Simulation summary

HgNiAsO4 [P-1] | r²SCAN+U | shear modulus 29 GPa | Young's modulus 73 GPa